DFT results

| formula | symmetry | case | functional | lowest zone-centre optic mode frequency (negative when imaginary) [cm^-1] |
|---|---|---|---|---|
| GeV₂S₄Se₂ | P3̄m1, no. 164 | - | rVV10 | 25.09 |
| GaInN₂ | R3m, no. 160 | - | PET-MAD-S 1.6 (machine-learned potential) | 65.46 |
| BiSnCu₄ | F4̄3m, no. 216 | - | WC | 90.60 |
| TiNiGa | P-62m | +1% biaxial strain in the (10-10) plane | r2SCAN | 129.9 |